First-principles data

Interstitial Ar in RuO2 (space group P42/mnm) (under 1 bar of Ar, if no compound forms) was studied in RPBE on rescaled r²SCAN geometries (remark: not checked against measurements; run without spin, though r2SCAN would give the crystal moments; the small cell strains the interstitial, raising its energy), where its log₁₀ ceq (dissolved Ar atoms per host atom, T = 100 °C) equals -120.5, its log₁₀ ceq (dissolved Ar atoms per host atom, T = 400 °C) equals -69.9 and its log₁₀ ceq (dissolved Ar atoms per host atom, T = 800 °C) equals -46.4.

Interstitial Ar in Ti5Si3 (space group P63/mcm) (under 1 bar of Ar, if no compound forms) was studied in r2SCAN meta-GGA (remark: not checked against measurements), where its log₁₀ ceq (dissolved Ar atoms per host atom, T = 100 °C) equals -73.5, its log₁₀ ceq (dissolved Ar atoms per host atom, T = 400 °C) equals -44.1 and its log₁₀ ceq (dissolved Ar atoms per host atom, T = 800 °C) equals -30.4.

Within PBEsol on rescaled r²SCAN geometries, an Ar interstitial in tantalum(IV) carbide (space group Fm-3m, No. 225) (Ar occupying the site of a dislodged C atom, at 1 bar Ar partial pressure, if no compound precipitates) (remark: not checked against measurements; the small cell strains the interstitial, raising its energy) is found to have a log₁₀ ceq (dissolved Ar atoms per host atom, T = 100 °C) of -194.6, a log₁₀ ceq (dissolved Ar atoms per host atom, T = 400 °C) of -110.5 and a log₁₀ ceq (dissolved Ar atoms per host atom, T = 800 °C) of -71.5.